Computed values

| Formula | Symmetry | Case | Theory | Result |
|---|---|---|---|---|
| Au2Cu3Pt2 | P-1 | (010) surface plane, slab thickness = 10.7 Å | GGA-PBEsol | work function 5.25 eV |
| ThCd2 | P6/mmm | (10-11) surface, 8.0 Å film | mBEEF | density of states within about 0.2 eV of the Fermi level 0.870 states/eV per atom |
| Ge2Si | C2 | - | r²SCAN | formation energy 0.20 eV/atom |
| Ba4O6Rh | I4/mmm | - | N12 | density of states within about 0.4 eV of the Fermi level 0.405 states/eV per atom |